{"compound": "Zn3HgSSe3", "space_group": "P3m1", "method": "HSE06 hybrid DFT", "mean atomic volume [Å³/atom]": 24}
{"compound": "YZr2Cu", "space_group": "P4mm", "method": "r2SCAN meta-GGA", "mean atomic volume [Å³/atom]": 22}
{"compound": "SrP3", "space_group": "C2/m", "method": "r2SCAN meta-GGA", "mean atomic volume [Å³/atom]": 23}
{"compound": "InWO4", "space_group": "Cmmm", "method": "PET-MAD-S 1.6 (machine-learned potential)", "mean atomic volume [Å³/atom]": 12}